HSE06 gives a (110)-oriented CdSn₃Te₄ surface [P4/mmm] (6.2 Å thick film) (remark: doubtful) a conduction band minimum below the vacuum level of 3.94 eV.
r2SCAN predicts that a (100)-oriented YAuO surface [P4/nmm] (5.7 Å thick film) has a conduction band minimum below the vacuum level of 2.86 eV.
HISS predicts that the (010) surface of CdZnS2 [Cm] (9.8 Å film) has a conduction band minimum below the vacuum level of 3.59 eV.
r2SCAN+SOC predicts that a (010)-oriented AcCN₂F surface [P2₁/m] (8.2 Å thick film) has a conduction band minimum below the vacuum level of 0.90 eV.